{"formula": "Zn₃Cd₅SeTe₇", "sg": "Pmm2", "xc": "DFT (LDA)", "remark": "doubtful: it includes the strain energy of another functional's geometry", "excess enthalpy over a mechanical mixture of Pmm2 Zn₈SeTe₇ and Pmm2 Cd₈SeTe₇ [meV/atom]": 5.145}
{"formula": "ZnCd₇SeTe₇", "sg": "Pmm2", "xc": "WC", "remark": "doubtful: it includes the strain energy of another functional's geometry", "excess enthalpy over a mechanical mixture of Pmm2 Zn₈SeTe₇ and Pmm2 Cd₈SeTe₇ [meV/atom]": 10.46}